With DFT-r2SCAN, we obtain for ReW on amorphous ZrO2 (remark: a learned potential made the glass) a metal work function after separation from the dielectric of 4.428 eV and a work per unit area to separate the interface without relaxation of 3.272 J/m².